Q: What does r2SCAN+rVV10 give for the ligand transfer F* + SiCl4 → Cl* + SiFCl3, which hands Cl to a top Ti atom (originally bonded to 4 O and 2 F) on fluorinated anatase TiO2(101), with 10.3 F per nm² (lateral cell area of 1.16 nm²)?
A: The length of the new Cl-Ti bond in the product is 2.19 Å.